First-principles data

formula & symmetry & case & functional & remark & result \\
\hline
In2Ga5N6Sb & R3m & - & DFT-PBEsol & - & lowest optical phonon frequency at Γ (imaginary shown as negative) 19.13 cm-1 \\
Fr2CuBr5 & P4/mmm & - & DFT-PBEsol & - & lowest optical phonon frequency at Γ (imaginary shown as negative) 36.58 cm-1 \\
As$_2$BaO$_8$Zr & P$\bar{3}$ & - & DFT-PBEsol & - & lowest optical phonon frequency at Γ (imaginary shown as negative) 33.94 cm-1; ⟨ε$_∞$⟩ 3.481; polarization-averaged long-wavelength refractive index 1.866; Δn (n$_e$ − n$_o$) -0.013 \\
C$_2$MgSb$_2$ & P$\bar{3}$m1 & - & DFT-PBEsol & doubtful: it relaxed to a cell whose proportions differ from the given one's by over 8% & lowest optical phonon frequency at Γ (imaginary shown as negative) 66.27 cm-1 \\
In$_2$Pd & I4/mcm & - & PET-OMat-S (machine-learned potential) & - & lowest optical phonon frequency at Γ (imaginary shown as negative) 63.14 cm-1 \\
AuBa$_2$P & Fm$\bar{3}$m & -0.75% biaxial strain in the (111) plane & DFT-PBEsol & - & lowest optical phonon frequency at Γ (imaginary shown as negative) 62.12 cm-1 \\
ordered HgCuAs$_{0.75}$P$_{0.25}$ & I4mm & - & DFT-r2SCAN & - & lowest optical phonon frequency at Γ (imaginary shown as negative) -37.67 cm-1 \\
OsTi$_3$ & Immm & - & DFT-HSE06 & - & lowest optical phonon frequency at Γ (imaginary shown as negative) 155.4 cm-1 \\
PbTe & P63/mmc & -0.8% uniaxial strain along [11-20] & DFT-PBEsol & doubtful: the smearing may have much effect on the result & lowest optical phonon frequency at Γ (imaginary shown as negative) 32.16 cm-1 \\
CdSc$_2$Si$_2$ & P4/mbm & - & PET-OMAD-S (machine-learned potential) & - & lowest optical phonon frequency at Γ (imaginary shown as negative) 61.81 cm-1 \\
BGa$_2$InSb$_4$ & Pm & - & DFT-PBEsol & - & lowest optical phonon frequency at Γ (imaginary shown as negative) 27.47 cm-1 \\
InY$_2$ & P6$_3$/mmc & +1.2% uniaxial strain along [1-100] & DFT-HSE06 & - & lowest optical phonon frequency at Γ (imaginary shown as negative) 66.98 cm-1 \\
FeNiPd & I4mm & - & DFT-PBEsol & - & lowest optical phonon frequency at Γ (imaginary shown as negative) 144.2 cm-1 \\
Co$_3$Si & P6$_3$/mmc & +2.4% uniaxial strain along [0001] & DFT-PBEsol & - & lowest optical phonon frequency at Γ (imaginary shown as negative) 62.22 cm-1 \\
Br$_4$LiNaSr & Cm & - & DFT-PBEsol & - & lowest optical phonon frequency at Γ (imaginary shown as negative) 28.27 cm-1 \\
CuSSb & Pmn2$_1$ & - & MACE-MPA-0 (machine-learned potential) & - & lowest optical phonon frequency at Γ (imaginary shown as negative) 54.62 cm-1 \\